{"compound": "monoclinic Cu₅GeO₄", "space_group": "No. 14", "system": "(001) slab", "method": "r2SCAN", "surface energy σ [J/m^2]": 0.66}
{"compound": "B32 LiZn", "system": "(111) slab", "method": "r2SCAN", "surface energy σ [J/m^2]": 0.74}
{"compound": "orthorhombic ScTi₄N₆", "space_group": "No. 63", "system": "(001) slab", "method": "r2SCAN", "surface energy σ [J/m^2]": 1.71}
{"compound": "trigonal Li₄Ag₄In", "space_group": "No. 164", "system": "(01-13) slab", "method": "r2SCAN", "surface energy σ [J/m^2]": 0.73}
{"compound": "hexagonal BaMg₂", "space_group": "No. 194", "system": "(10-12) slab", "method": "r2SCAN+rVV10", "surface energy σ [J/m^2]": 0.65}
{"compound": "tetragonal ZrAl₂Ge", "space_group": "No. 139", "system": "(101) slab", "method": "r2SCAN", "surface energy σ [J/m^2]": 1.28}
{"compound": "tetragonal Hf₂Cu₂In", "space_group": "No. 136", "system": "(112) slab", "method": "r2SCAN", "surface energy σ [J/m^2]": 1.92}
{"compound": "monoclinic Bi₇FeAl₈(BO₃)₁₆", "space_group": "No. 5", "system": "(11-1) slab", "method": "r2SCAN", "remark": "may be polar", "surface energy σ [J/m^2]": 0.96}
{"compound": "wurtz-stannite Ag₂CdGeS₄", "system": "(010) slab", "method": "r2SCAN+rVV10", "surface energy σ [J/m^2]": 0.33}
{"compound": "trigonal RbAu₃Se₂", "space_group": "No. 164", "system": "(0001) slab", "method": "r2SCAN+rVV10", "remark": "may be polar", "surface energy σ [J/m^2]": 0.50}
{"compound": "Ba3Cu4Sb4", "space_group": "C2/m", "system": "(40-1) surface", "method": "r2SCAN", "surface energy σ [J/m^2]": 0.57}
{"compound": "orthorhombic PbBi₃S₆", "space_group": "No. 36", "system": "(130) slab", "method": "r2SCAN+rVV10", "remark": "perhaps lowered by a distortion", "surface energy σ [J/m^2]": 0.30}
{"compound": "hexagonal RbMo₃S₃", "space_group": "No. 176", "system": "(21-30) slab", "method": "r2SCAN", "surface energy σ [J/m^2]": 0.27}
{"compound": "rhombohedral Ca₇SnTa₁₂O₃₈", "space_group": "No. 146", "system": "(12-32) slab", "method": "r2SCAN", "surface energy σ [J/m^2]": 0.89}
{"compound": "Er2Zr3Sn4", "space_group": "P63/mcm", "system": "(10-11) surface", "method": "r2SCAN", "surface energy σ [J/m^2]": 1.22}
{"compound": "monoclinic GdY₃Fe₄O₁₂", "space_group": "No. 6", "system": "(010) slab", "method": "r2SCAN", "surface energy σ [J/m^2]": 1.64}
{"compound": "orthorhombic Li₂BaAs", "space_group": "No. 59", "system": "(011) slab", "method": "r2SCAN+rVV10", "surface energy σ [J/m^2]": 0.52}
{"compound": "Cu2CdGeTe2Se2", "space_group": "Fmm2", "system": "(100) surface", "method": "r2SCAN", "surface energy σ [J/m^2]": 0.40}
{"compound": "orthorhombic ZnSnN₂", "space_group": "No. 33", "system": "(120) slab", "method": "r2SCAN+rVV10", "surface energy σ [J/m^2]": 1.79}
{"compound": "rhombohedral Bi₂GeSe₄", "space_group": "No. 166", "system": "(0001) slab", "method": "r2SCAN+rVV10", "surface energy σ [J/m^2]": 0.15}
{"compound": "Ta4Ni2C", "space_group": "Fd-3m", "system": "(111) surface, no spin", "method": "r2SCAN", "surface energy σ [J/m^2]": 2.88}
{"compound": "tetragonal Ti₂CoRh", "space_group": "No. 123", "system": "(102) slab", "method": "r2SCAN", "surface energy σ [J/m^2]": 2.04}
{"compound": "triclinic Ba₃SrCa₂W₂O₁₂", "space_group": "No. 1", "system": "(101) slab", "method": "r2SCAN", "remark": "perhaps lowered by a distortion", "surface energy σ [J/m^2]": 1.19}
{"compound": "Zn2TeS", "space_group": "Pna21", "system": "(120) surface", "method": "r2SCAN+rVV10", "surface energy σ [J/m^2]": 0.48}